Simulation summary

A Sn atom occupying a Se lattice site (Sn_Se) in 2H-tungsten diselenide was studied in r²SCAN+rVV10 with HSE06 band edges, where its ZPL (e⁻ capture at q = 0) equals 0.85 eV, its lattice reorganization energy λ (e⁻ capture, initial q = 0) equals 0.14 eV, its mean energy of the phonons coupled to electron capture by a center of charge 0 equals 18 meV, its lower bound on the Huang–Rhys factor S for electron capture in charge state 0 equals 7.8, its classical barrier for electron capture by multiphonon emission at a center of charge 0 equals 0.90 eV and its PL FWHM (300 K, electron capture, initial charge 0) equals 0.20 eV.
Within r²SCAN with HSE06 band edges + a polaron self-interaction correction, Zr on Si's site in α-quartz SiO2 (space group P3221) is found to have a ZPL (e⁻ capture at q = +1) of 6.80 eV, a lattice reorganization energy λ (e⁻ capture, initial q = +1) of 3.24 eV, a mean energy of the phonons coupled to electron capture by a center of charge +1 of 49 meV, a classical barrier for electron capture by multiphonon emission at a center of charge +1 of 0.98 eV and a PL FWHM (300 K, electron capture, initial charge +1) of 1.09 eV.
Mo at an interstitial site (Mo_i) in wurtzite cadmium selenide (space group P63mc) was studied in HSE06 hybrid DFT (remark: a lower state may be missing; this method missed its lab check on levels), where its zero-phonon line energy E_ZPL for capture of a hole by the defect with charge +2 equals 0.82 eV, its relaxation energy for hole capture in charge state +2 equals 0.82 eV, its average phonon energy for hole capture in charge state +2 equals 14 meV, its Huang–Rhys factor (lower bound) for hole capture in the +2 charge state equals 57.9 and its classical barrier for nonradiative hole capture in charge state +2 equals 0.00 eV.
Interstitial Cu in α-TeO2 (space group P41212) was studied in DD-RSH-CAM (remark: a lower state may be missing; this method missed its lab check on levels), where its zero-phonon line energy E_ZPL for capture of a hole by the defect with charge +1 equals 2.77 eV, its relaxation energy for hole capture in charge state +1 equals 1.34 eV, its average phonon energy for hole capture in charge state +1 equals 47 meV, its classical barrier for nonradiative hole capture in charge state +1 equals 0.39 eV, its photoluminescence peak energy for radiative recombination of a valence-band hole with the defect in charge state +1 equals 1.44 eV and its full width at half maximum of the emission band at 300 K for hole capture at charge +1 equals 0.70 eV.